## (101) surface of α-cristobalite SiO₂ with 4.9 Q³ silanols per nm², reaction O-H* + Ge2H6 → O-GeH3* + GeH4 (first ligand exchange; GeH3 = germyl), slab area 1.63 nm² per cell
r²SCAN+rVV10 results
calculated gap between the highest occupied and lowest unoccupied levels of the unreacted thin slab (surface states included): 6.71 eV
calculated transition-state bandgap of the thin slab with surface states included: 3.54 eV
calculated thin-slab Eg including surface states after reaction and desorption of any gaseous byproduct: 6.43 eV

## amorphous Si₃N₄ surface with 4.3 F/nm² and 4.3 NH/nm², etch step (*N)2(*NH)SiF + HF(g) + HF(g) → (*N)(*NH)SiF2 + *NH + HF(g) (HF breaking the Si-N back bond (to *N), with a second HF as the proton's relay), site: Si, initial bonds: F 1.59 Å, N 1.69 Å, N 1.80 Å, N 1.84 Å, bond broken: 1.80 Å, cell area: 1.16 nm²
HSE06-D3(BJ)//r²SCAN+rVV10 results
remark: one patch of a glass that a learned potential made; one site of one small amorphous model; the surface is metastable, as it has a lower form
calculated gap between the highest occupied and lowest unoccupied levels of the thin slab before reaction, including surface states: 4.96 eV
pre-reaction highest occupied energy level of the slab with respect to vacuum: -6.93 eV
slab conduction band minimum (CBM) including surface states, relative to vacuum, before reaction: -1.96 eV
calculated transition-state bandgap of the thin slab with surface states: 5.00 eV

## otherwise bare Si(001) 2×1 surface whose outermost layer is Ge, reaction SnH2* → SnH* + H* (decomposition of an adsorbed fragment; the group's H moves to a surface Ge atom that is bonded to its site) bridging neighbouring atoms of two dimers in one row (Ge and Ge), slab area 2.36 nm² per cell
HSE06-D3(BJ)//r²SCAN+rVV10 results
remark: its k-points omit Γ, so the gap may be too wide; the reference surface relaxed to a lower form
calculated gap between the highest occupied and lowest unoccupied levels of the unreacted thin slab (surface states included): 1.14 eV
vacuum-aligned highest occupied eigenvalue of the initial slab: -5.30 eV
lowest unoccupied orbital energy of the unreacted slab on the vacuum scale: -4.16 eV
calculated transition-state bandgap of the thin slab with surface states included: 1.24 eV
calculated energy gap of the thin slab including surface states with the products bound to the surface: 1.09 eV

## hydroxylated m-HfO₂(1̄11) surface with 2.3 nm⁻² terminal OH, 2.3 nm⁻² bridging OH and 2.3 nm⁻² H₂O, reaction O-H* + Hf(NEtMe)4 → O-Hf(NEtMe)3* + HNEtMe (first ligand exchange), slab area 1.31 nm² per cell
HSE06-D3(BJ)//r²SCAN+rVV10 results
remark: other bonds change too
calculated thin-slab Eg including surface states after reaction and desorption of any gaseous byproduct: 4.67 eV
highest occupied level of the slab relative to the vacuum level after the reaction and removal of any gaseous product: -5.48 eV
energy of the slab's lowest unoccupied state relative to the vacuum level after reaction and removal of any gas-phase product: -0.81 eV

## clean bixbyite In₂O₃(111) surface, etch step Cl2(g) → Cl (on 1 In and 1 O) + Cl (on 2 In), with the surface's In-O parted (Cl2 breaking its Cl-Cl bond), supercell cross-section 1.78 nm²
HSE06-D3(BJ)//r²SCAN+rVV10 results
calculated gap between the highest occupied and lowest unoccupied levels of the thin slab before reaction, including surface states: 2.35 eV
pre-reaction highest occupied energy level of the slab with respect to vacuum: -7.22 eV
slab conduction band minimum (CBM) including surface states, relative to vacuum, before reaction: -4.87 eV
calculated transition-state bandgap of the thin slab with surface states: 2.35 eV
calculated E_gap (thin slab, incl. surface states, products adsorbed): 2.36 eV

## H-Si(110) surface with each top Si atom singly terminated, etch step F2(g) → F (on a further H) + F (on the site's own Si), with the surface's Si-Si (the named bond) and Si-H parted, which frees HF, with the surface's Si-Si formed (the first reaction of F2 near the Si-Si back bond of (*Si)(*SiH)2SiF), supercell cross-section 1.25 nm²
HSE06-D3(BJ)//r²SCAN+rVV10 results
remark: its k-points omit Γ, so the gap may be too wide
calculated gap between the highest occupied and lowest unoccupied levels of the thin slab before reaction, including surface states: 2.51 eV
pre-reaction highest occupied energy level of the slab with respect to vacuum: -5.70 eV
slab conduction band minimum (CBM) including surface states, relative to vacuum, before reaction: -3.18 eV
calculated E_gap (thin slab, incl. surface states, products adsorbed): 2.31 eV

## clean AlN(11-20), neutral Zn atom on Al's site, 1.07 nm² cell
HSE06-D3(BJ)//r²SCAN+rVV10 results
remark: its electronic state is in doubt; its k-points omit Γ, so the gap may be too wide
calculated gap of the thin slab with its surface states (with Zn in the fourth atomic layer): 0.85 eV
highest occupied level of the slab (with Zn in the fourth atomic layer, relative to vacuum): -6.13 eV
lowest unoccupied level of the slab (with Zn in the fourth atomic layer, relative to vacuum): -5.28 eV
calculated gap of the thin slab with its surface states (with Zn in the fifth atomic layer): 0.87 eV
highest occupied level of the slab (with Zn in the fifth atomic layer, relative to vacuum): -6.56 eV
lowest unoccupied level of the slab (with Zn in the fifth atomic layer, relative to vacuum): -5.69 eV

## monolayer WSe2, etch step Cl2(g) → Cl (held as an anion, near the surface but with no covalent bond to it) + Cl (on 1 Se) (Cl2 breaking its Cl-Cl bond), supercell cross-section 1.51 nm²
r²SCAN+rVV10 results
remark: its k-points omit Γ, so the gap may be too wide
calculated gap between the highest occupied and lowest unoccupied levels of the thin slab before reaction, including surface states: 1.83 eV
calculated transition-state bandgap of the thin slab with surface states: 0.42 eV
calculated E_gap (thin slab, incl. surface states, products adsorbed): 0.51 eV

## Ge(100)-(2×1):H with one H per dimer atom, etch step (*Ge)2(*GeH)Ge• + PF5(g) → (*Ge)2(*GeH)GeF + PF4(g) (the dangling bond taking F from PF5), supercell cross-section 1.28 nm²
HSE06-D3(BJ)//r²SCAN+rVV10 results
remark: its k-points omit Γ, so the gap may be too wide
calculated gap between the highest occupied and lowest unoccupied levels of the thin slab before reaction, including surface states: 1.09 eV
pre-reaction highest occupied energy level of the slab with respect to vacuum: -5.11 eV
slab conduction band minimum (CBM) including surface states, relative to vacuum, before reaction: -4.02 eV

## clean GaAs(110) surface, etch step NF3(g) → F (on 1 Ga) + NF2 (on 1 As) (NF3 breaking its N-F bond), supercell cross-section 1.35 nm²
HSE06-D3(BJ)//r²SCAN+rVV10 results
remark: its k-points omit Γ, so the gap may be too wide
calculated gap between the highest occupied and lowest unoccupied levels of the thin slab before reaction, including surface states: 2.03 eV
pre-reaction highest occupied energy level of the slab with respect to vacuum: -5.70 eV
slab conduction band minimum (CBM) including surface states, relative to vacuum, before reaction: -3.67 eV
calculated transition-state bandgap of the thin slab with surface states: 1.78 eV
calculated E_gap (thin slab, incl. surface states, products adsorbed): 2.01 eV

## bare (11̄02)-oriented α-Al₂O₃ surface, etch step *OH + *OH → *O + H2O(g) (H2O forming from OH and a neighbouring OH; once the site has reacted with 2 HF), supercell cross-section 1.22 nm²
HSE06-D3(BJ)//r²SCAN+rVV10 results
calculated transition-state bandgap of the thin slab with surface states: 5.69 eV
calculated Eg (thin slab with surface states, after the step, any gaseous product desorbed): 5.12 eV
highest occupied energy level of the slab relative to vacuum after the reaction step and removal of any gaseous product: -8.45 eV
slab LUMO energy vs. vacuum after reaction, with any gas-phase product removed: -3.32 eV

## GaN(101̄0) surface passivated with one fluorine atom on every top-layer gallium and one hydrogen atom on every top-layer nitrogen, etch step *GaF + *N + HF(g) + HF(g) → *GaF-F + *N-H + HF(g) (HF splitting its H-F bond over GaF and N, with a second HF as the proton's relay), supercell cross-section 0.99 nm²
HSE06-D3(BJ)//r²SCAN+rVV10 results
calculated gap between the highest occupied and lowest unoccupied levels of the thin slab before reaction, including surface states: 3.85 eV
pre-reaction highest occupied energy level of the slab with respect to vacuum: -8.71 eV
slab conduction band minimum (CBM) including surface states, relative to vacuum, before reaction: -4.86 eV
calculated Eg (thin slab with surface states, after the step, any gaseous product desorbed): 3.87 eV
highest occupied energy level of the slab relative to vacuum after the reaction step and removal of any gaseous product: -8.88 eV
slab LUMO energy vs. vacuum after reaction, with any gas-phase product removed: -5.01 eV

## clean In₀.₅Ga₀.₅As(110) surface, etch step (*As)(*Br)GaBr2 → the surface without it + GaBr3(g) (GaBr3 leaving; once the site has reacted with 3 Br2), supercell cross-section 1.46 nm²
HSE06-D3(BJ)//r²SCAN+rVV10 results
remark: its k-points omit Γ, so the gap may be too wide; the alloy is an ordered stand-in
calculated gap between the highest occupied and lowest unoccupied levels of the thin slab before reaction, including surface states: 1.96 eV
pre-reaction highest occupied energy level of the slab with respect to vacuum: -6.17 eV
slab conduction band minimum (CBM) including surface states, relative to vacuum, before reaction: -4.21 eV
calculated Eg (thin slab with surface states, after the step, any gaseous product desorbed): 1.92 eV
highest occupied energy level of the slab relative to vacuum after the reaction step and removal of any gaseous product: -5.71 eV
slab LUMO energy vs. vacuum after reaction, with any gas-phase product removed: -3.79 eV

## hydroxylated β-Ga₂O₃(010) bearing 5.8 terminal and 5.8 bridging OH groups per nm², reaction O-H* + Sn(NMe2)4 → O-Sn(NMe2)3* + HNMe2 (first ligand exchange), slab area 1.37 nm² per cell
r²SCAN+rVV10 results
calculated gap between the highest occupied and lowest unoccupied levels of the unreacted thin slab (surface states included): 3.40 eV
calculated transition-state bandgap of the thin slab with surface states included: 1.44 eV
calculated thin-slab Eg including surface states after reaction and desorption of any gaseous byproduct: 1.87 eV

## bare rutile GeO2(110), etch step ClF3(g) → ClF2 (on 1 O) + F (on 1 Ge) (ClF3 breaking its Cl-F bond), 1.07 nm² cell
r²SCAN+rVV10 results
remark: sensitive to the slab's thickness
calculated gap between the highest occupied and lowest unoccupied levels of the thin slab before reaction, including surface states: 2.26 eV
calculated E_gap (thin slab, incl. surface states, products adsorbed): 2.31 eV